DFT results

dissociation of adsorbed CH3CH2I into adsorbed CH2CH2I and H on Cl-precovered Ir(111) (7.8 Cl atoms per nm²), 1.03 nm² of surface per periodic cell
functional: harmonic transition-state theory on optB88-vdW//rev-vdW-DF2
remark: the same calculation in rev-vdW-DF2 missed its lab check on clean surfaces' barriers; the barrier may be too high, as the path starts above the reactants' lowest state; the layer rearranges into a higher form than its reference, and a lower one may exist; the search may have missed a lower arrangement of the layer
log₁₀ of the forward rate constant k_f (s⁻¹) at 200 °C: -0.3
log₁₀ of the forward rate constant k_f (s⁻¹) at 300 °C: 1.9
log₁₀ of the forward rate constant k_f (s⁻¹) at 400 °C: 3.5
log₁₀(k_−1/s⁻¹), reverse step, per site with θ = 1 for each reacting adsorbate, T = 300 °C: 11.0
base-10 logarithm of the reaction probability per incident gas molecule at 300 °C, if not blocked by the layer: -10.7

amorphous oxide of In and Zn in the atomic ratio 1:2, O atom (bonded to 1 In and 3 Zn; 3.79 Å from the defect) at interstitial H (charge -1; as H on metal; nearest metals In at 1.8 Å, Zn at 1.9 Å, Zn at 2.1 Å, In at 2.9 Å and In at 2.9 Å)
functional: LAK on r2SCAN geometries
remark: such values missed their lab check; a learned potential made the glass; usually not the lowest form at this charge
¹⁷O quadrupole coupling constant (C_Q): -2.61 MHz

amorphous oxide of Ga and Zn in the atomic ratio 1:1, Zn atom (neighbours O at 1.93, 1.99 and 2.00 Å; H at 1.70 Å; nearest metal Zn at 2.80 Å; 1.7 Å from the defect) at an O vacancy holding one H (charge 0; as H on metal; the missing O was bonded to 1 Ga and 2 Zn; nearest metals Zn at 1.6 Å, Ga at 1.9 Å, Zn at 1.9 Å, Ga at 3.3 Å and Ga at 3.4 Å)
functional: DFT (r2SCAN)
remark: a learned potential made the glass; this form is never the stable one in HSE06
integrated s spin density within the atom's PAW sphere: 0.010 electrons
p spin population ρ_p inside the atom's PAW sphere: 0.013 electrons
on-site d spin population (PAW sphere): 0.006 electrons

amorphous Ga-Zn oxide (Ga:Zn = 5:1), Ga atom (bonded to 4 O; to 5 O without the defect; 2.44 Å from the defect) at an O vacancy (charge +2; the missing O was bonded to 2 Ga and 1 Zn; nearest metals Zn at 2.2 Å, Ga at 2.4 Å, Ga at 2.9 Å, Zn at 3.3 Å and Ga at 3.3 Å)
functional: HSE06 on r2SCAN geometries
remark: such values missed their lab check; a learned potential made the glass; includes a lasting rearrangement of the glass
C_Q(⁷¹Ga): 16.8 MHz

low-density a-InGaZnO4 (ρ = 5.24 g/cm³), H atom (neighbours Ga at 1.61 Å (which has 3 O); nearest O at 2.77 and 2.77 Å) at an O vacancy holding one H (charge 0; as H on metal; the missing O was bonded to 2 In and 1 Ga; nearest metals Ga at 1.9 Å, In at 2.3 Å, In at 2.4 Å, In at 2.9 Å and Ga at 3.2 Å)
functional: DFT (r2SCAN)
remark: a learned potential made the glass; this form is never the stable one in HSE06
integrated s spin density within the atom's PAW sphere: 0.010 electrons

bare Ru(0001), C atom (bonded to H and 2 C, and to Ru of the surface; one of 2 alike) of intact adsorbed pyridine, coverage 0.99 per nm²
functional: RPBE ΔSCF on r2SCAN+rVV10 geometries
remark: not checked against measurements
core-level C 1s binding-energy shift (relative to C bonded to H and 2 C in gaseous pyridine, the lower in binding energy of 2 such, after adding the adsorbate-free surface's work function): -1.51 eV

F on N's site in a stack of amorphous HfO2 and amorphous SiO2 between TiN(001) electrodes with 1.7 more O per nm², in the electrode's outer plane at interface 1 (with the amorphous HfO2), at a site bonded to 5 Ti, 8.6×10¹³ per cm²
functional: DFT (r2SCAN)
remark: one site in one model
shortest interatomic distance from the F atom to a bonded neighbor, Ti: 2.240 Å
charge state of the F atom by Bader charge partitioning: -0.86 e

4H-SiC in P63mc, C on Si's site next to interstitial C, 4H polytype, charge -1, spin 1/2, on the quasi-cubic site of Si, about Cs symmetry, nucleus: C with 1 C at 1.51 Å and 3 Si at 1.83 to 1.94 Å, 1.51 Å from the atom with the most spin
functional: hybrid DFT (HSE06)
¹³C isotropic hyperfine parameter a_iso: -22.6 MHz
dipolar ¹³C hyperfine coupling constant T (A∥ = a_iso + 2T): 2.69 MHz
Voronoi spin population of the atom: 0.025 electrons
PAW-sphere s spin population of the atom: -0.003 electrons
p contribution to the site's PAW-sphere spin magnetisation: -0.005 electrons

surface obtained by adding 13.5 F atoms per nm² to pristine Si(100) with tilted dimers in p(2×2) order, one impact of a neutral 5 eV Cl atom, incident along the surface normal, aim point 0.1 Å from the topmost Si, trajectory 1.30 Å from one F (0.8 Å above the top) and 1.50 Å from another F (0.6 Å above the top), T = 0 K
functional: r2SCAN+rVV10 on r2SCAN geometries
remark: not checked against measurements; one trajectory, not a mean
lasting energy change of the relaxed slab holding the Cl and whatever left it, at rest, relative to the untouched slab and the free projectile: -2.38 eV

Rh in Fm-3m, no. 225, N_i-Va_Rh associate
functional: DFT (r2SCAN)
defect relaxation volume (216-site supercell): 2.9 Å3
d_min(defect–Rh): 1.96 Å
distance from the N defect atom to the center of the vacant site: 1.91 Å
Bader charge of the N defect atom: -0.85 e

GaN(10-10) slab, initially bare, with Cl surface coverage of 6.1 atoms per square nanometre, reaction 1/2 Cl2(g) → Cl(surface), simulation cell with a 0.99 nm² cross-section parallel to the surface
functional: rev-vdW-DF2//r2SCAN+rVV10
remark: not checked against measurements; a rebuilt layer, which a real surface needn't reach
coverage-averaged reaction energy, 0 → this coverage: -1.48 eV
ΔE_r averaged over the coverage interval starting at 4.1 nm⁻² and ending at this coverage: -1.55 eV

amorphous Al2O3 on amorphous In3GaZn2O8, Ga atom (bonded to 1 N at 1.91 Å and 4 O at 1.93 to 2.11 Å; bonded to the added N; 0.9 Å into the amorphous In3GaZn2O8 from the interface) at an O vacancy with added N (charge -1; 0.1 Å into the amorphous In3GaZn2O8 from the interface) in a stack
functional: hybrid DFT (HSE06)
remark: one small model of the interface
Ga IAO charge (ground state): 0.99 e

Si• with Ge, O and Si back bonds near the interface of HfO2/SiO2 on Si0.5Ge0.5(001) coherently strained to Si, 0.7 Å into the Si0.5Ge0.5 from interface 1, the upper (001) face of Si0.5Ge0.5 against SiO2, total charge 0, reaction: among the atoms of Si• + H2S, a step that breaks Ge-Si, Hf-S and S-H and forms Si-H and Si-S
functional: DFT (r2SCAN)
remark: one path at one site in one model; not checked against measurements
formation energy of the initial state from the neutral dangling bond and gas-phase H2S: -0.99 eV
final-state energy, E_FS, with the bare neutral dangling bond and H2S in the gas phase as the energy zero: -0.94 eV

the transition state for diffusion of C into the N-terminated ε-TaN(10-11) surface, 1.2 C atoms/nm², between its most stable site up to 2.15 Å deep and that 2.15 to 4.3 Å deep
functional: rev-vdW-DF2
remark: rough, as the saddle is mainly a motion of other atoms; the saddle leads to a state with a displaced host atom
C local-mode frequency, lower of two normal to the migration path, host frozen: 773 1/cm
wavenumber ν̃ of the higher of two localised C modes across the path in a static lattice: 820 1/cm

Sr-doped polar orthorhombic (Pca2_1) Hf0.5Zr0.5O2 with Sr on 3.12% of cation sites, compensating vacancies on 1.56% and uncompensated vacancies on 1.56% of the O sites, unstressed, one Zr16Hf15SrO62 special quasi-random structure, single-domain, long axis labelled 1, positive 3 along the polarization relative to the fluorite parent phase
functional: DFT (r2SCAN)
remark: not checked against measurements
piezoelectric tensor component e33: -0.90 C m⁻²
piezoelectric tensor component e31: -1.05 C m⁻²
piezoelectric tensor component e32: -1.20 C m⁻²
piezoelectric tensor component e15: 0.03 C m⁻²
piezoelectric tensor component e24: 0.77 C m⁻²

SiH4* + Cl* → SiH3* + HCl* on Si-terminated NbSi2(10-12) with a Cl precoverage of 9.1 per nm², 1.53 nm² of surface per periodic cell
functional: RPBE//rev-vdW-DF2
remark: the surface itself rearranges; an adsorbed state may be short-lived; the layer rearranges into a higher form than its reference, and a lower one may exist; the layer has a lower arrangement that the search missed; the barrier may be too high, as the path starts above the reactants' lowest state; the search may have missed a lower arrangement of the layer; may include a further rebuilding of the surface
barrier height from the separately adsorbed reactants: 3.72 eV